Computed values

Task: estimate the DFT (r2SCAN) result for the Sn(Sb) defect in a sheet of BiSbSeTe2 (substitution level 1/7).
Answer: total spin magnetic moment of the cell 1 μB and largest local magnetic moment (spin contribution) 0.158 μB

Q: What does DFT (r2SCAN) give for the Zn(Ga) defect in monoclinic GaCrF4 (space group C2/c) (substitution level 1/6)?
A: The total spin magnetic moment of the cell is 19 μB and the largest local magnetic moment (spin contribution) is 2.846 μB.

Q: What does DFT (PBEsol) give for the Na(Pd) defect (site 1 of 3) in vysotskite (palladium(II) sulfide) (space group P4_2/m) (x_Na = 6.25%) (remark: doubtful: the moment doesn't fit the electron count, so bands are partly filled on this k-mesh)?
A: The total spin magnetic moment of the cell is 0.873 μB and the largest local magnetic moment (spin contribution) is 0.094 μB.

Q: What does DFT (r2SCAN) give for the Ni(In) defect in cubic indium(III) nitride (space group F-43m) (x_Ni = 6.25%)?
A: The total spin magnetic moment of the cell is 2.926 μB and the largest local magnetic moment (spin contribution) is 1.749 μB.

Q: What does HSE12 give for the Si(N) defect (site 1 of 7) in rhombohedral AlGa6N7 (space group R3m) (x_Si = 4.76%) (remark: doubtful: the k-mesh, or the interpolation on it, may be too coarse)?
A: The total spin magnetic moment of the cell is 0.000 μB and the largest local magnetic moment (spin contribution) is 0.000 μB.

Q: What does DFT (r2SCAN) give for the Tl(In) defect in rhombohedral TaInMn2O6 (space group R3) (substitution level 1/4)?
A: The total spin magnetic moment of the cell is 0.000 μB and the largest local magnetic moment (spin contribution) is 4.317 μB.

Task: estimate the v2-sregTM result for As substituting for S in RbKS (space group Pnma) (1 in 8).
Answer: total spin magnetic moment of the cell 1.011 μB and largest local magnetic moment (spin contribution) 0.333 μB

Q: What does DFT (r2SCAN) give for the Ba(K) defect in cubic RuYKH6 (space group F-43m) (substitution level 1/8) (remark: doubtful: the moment doesn't fit the electron count, so bands are partly filled on this k-mesh)?
A: The total spin magnetic moment of the cell is 0.778 μB and the largest local magnetic moment (spin contribution) is 0.037 μB.

Q: What does DFT (LDA) give for the neutral V(Ga) defect (site 2 of 3) in monoclinic AlGa3NAs3 (space group Pm) (periodic cell with 32 atoms) (remark: doubtful)?
A: The total spin magnetic moment of the cell is 0.207 μB and the largest local magnetic moment (spin contribution) is 0.051 μB.

Q: What does DFT (PBEsol) give for the neutral V(Sr) defect in monoclinic SrBaSiO4 (space group P2_1/m) (periodic cell with 28 atoms)?
A: The total spin magnetic moment of the cell is 2 μB and the largest local magnetic moment (spin contribution) is 0.337 μB.

Task: estimate the DFT (r2SCAN) result for Na substituting for Ca in CaCuF5 (space group P-1) (1 in 4) (remark: not the ground state; doubtful: the cells may be in different spin or electronic states, so their differences needn't come from the stated change).
Answer: total spin magnetic moment of the cell 3 μB

Task: estimate the DFT (PBEsol) result for In substituting for Ga in TiCoPdGa (space group F-43m) (1 in 8) (remark: doubtful: the cells may be in different spin or electronic states, so their differences needn't come from the stated change).
Answer: total spin magnetic moment of the cell 0.536 μB

Q: What does DFT (LDA) give for the As(O) defect (site 4 of 4) in monoclinic Ga4SrO7 (space group C2/c) (substitution level 1/14) (remark: doubtful)?
A: The total spin magnetic moment of the cell is 0.500 μB and the largest local magnetic moment (spin contribution) is 0.287 μB.

Q: What does r²SCAN+rVV10 give for a neutral Sb-on-Fe antisite in Ca2FeSbO6 (space group P21/c) (40-atom cell) (remark: not the ground state)?
A: The total spin magnetic moment of the cell is 13 μB and the largest local magnetic moment (spin contribution) is 3.730 μB.

Task: estimate the rev-vdW-DF2 result for the neutral P(i) defect in tetragonal Al5P4Sb (space group I-4) (periodic cell with 40 atoms).
Answer: total spin magnetic moment of the cell 1 μB and largest local magnetic moment (spin contribution) 0.227 μB

Task: estimate the AM05 result for the Bi(Zn) defect in monoclinic ZnBa2O3 (space group C2/c) (substitution level 1/4).
Answer: total spin magnetic moment of the cell 1 μB and largest local magnetic moment (spin contribution) 0.415 μB

Q: What does DFT (PBEsol) give for the neutral V(Zn) defect (site 1 of 4) in rhombohedral Zn4Mg3S2Se5 (space group R3m) (periodic cell with 42 atoms) (remark: doubtful: the moment doesn't fit the electron count, so bands are partly filled on this k-mesh)?
A: The total spin magnetic moment of the cell is 0.812 μB and the largest local magnetic moment (spin contribution) is 0.122 μB.

Task: estimate the SOGGA result for the neutral V(Zn) defect (site 5 of 5) in monoclinic Zn5Cd5S8Se2 (space group Cm) (periodic cell with 40 atoms) (remark: doubtful: the moment doesn't fit the electron count, so bands are partly filled on this k-mesh).
Answer: total spin magnetic moment of the cell 0.903 μB and largest local magnetic moment (spin contribution) 0.141 μB

Q: What does DFT (PBEsol) give for the In(V) defect in scheelite-type yttrium orthovanadate (substitution level 1/4)?
A: The total spin magnetic moment of the cell is 2.001 μB and the largest local magnetic moment (spin contribution) is 0.300 μB.

Task: estimate the optB88-vdW result for the Se(Br) defect (site 3 of 3) in trigonal Sc2H2ClBr3 (space group P3m1) (substitution level 1/12) (remark: doubtful: the moment doesn't fit the electron count, so bands are partly filled on this k-mesh).
Answer: total spin magnetic moment of the cell 0.782 μB and largest local magnetic moment (spin contribution) 0.335 μB

Task: estimate the DFT (PBEsol) result for the Bi(S) defect (next to 1 Cd and 3 Mg) in triclinic Cd4Mg3S4Se3 (space group P1) (substitution level 1/8).
Answer: total spin magnetic moment of the cell 0.998 μB and largest local magnetic moment (spin contribution) 0.306 μB

Task: estimate the DFT (PBEsol) result for the Fe(W) defect in tetragonal tungsten(VI) oxide (space group P4/nmm) (x_Fe = 25%).
Answer: total spin magnetic moment of the cell 4 μB and largest local magnetic moment (spin contribution) 1.833 μB

Q: What does DFT (LDA) give for Cl substituting for Se (next to 1 Si and 1 Sn) in SnGe2SiSe8 (space group P2) (1 in 16)?
A: The total spin magnetic moment of the cell is 1 μB and the largest local magnetic moment (spin contribution) is 0.381 μB.

Task: estimate the hybrid DFT (HSE06) result for the neutral V(O) defect in fluorite americium dioxide (periodic cell with 24 atoms).
Answer: total spin magnetic moment of the cell 42 μB and largest local magnetic moment (spin contribution) 4.986 μB

Q: What does DFT (r2SCAN) give for the Ag(Na) defect in trigonal OsNaKCl6 (space group P312) (substitution level 1/6)?
A: The total spin magnetic moment of the cell is 12 μB and the largest local magnetic moment (spin contribution) is 1.340 μB.

Task: estimate the rVV10 result for the Ta(Ga) defect in 2H-gallium(II) sulfide (substitution level 1/16) (remark: doubtful).
Answer: total spin magnetic moment of the cell 0.125 μB and largest local magnetic moment (spin contribution) 0.056 μB

Q: What does N12 give for the Pb(Al) defect (site 3 of 3) in orthorhombic aluminum tetraoxycarbide (space group Cmc2_1) (x_Pb = 3.12%)?
A: The total spin magnetic moment of the cell is 1.001 μB and the largest local magnetic moment (spin contribution) is 0.244 μB.

Q: What does DFT (LDA) give for the O(P) defect in a sheet of germanium phosphide (substitution level 1/18) (remark: doubtful)?
A: The total spin magnetic moment of the cell is 0.435 μB and the largest local magnetic moment (spin contribution) is 0.042 μB.

Q: What does DFT (LDA) give for the neutral V(Cs) defect (11-fold site) in orthorhombic Cs2Sb (space group Pnma) (periodic cell with 48 atoms) (remark: doubtful: the moment doesn't fit the electron count, so bands are partly filled on this k-mesh)?
A: The total spin magnetic moment of the cell is 0.556 μB and the largest local magnetic moment (spin contribution) is 0.023 μB.

Task: estimate the r²SCAN+D3(BJ) result for P substituting for O (next to 2 Al and 2 Mg) in MgAl2O4 (space group Cmcm) (1 in 40).
Answer: total spin magnetic moment of the cell 1 μB and largest local magnetic moment (spin contribution) 0.407 μB

Q: What does optB88-vdW give for the neutral Ca(Mn) defect in tetragonal MnCaSrO4 (space group I4mm) (periodic cell with 28 atoms)?
A: The total spin magnetic moment of the cell is 1 μB and the largest local magnetic moment (spin contribution) is 2.373 μB.

Q: What does DFT (r2SCAN) give for the Pd(V) defect in zircon-type lutetium orthovanadate (substitution level 1/6)?
A: The total spin magnetic moment of the cell is 1 μB and the largest local magnetic moment (spin contribution) is 0.322 μB.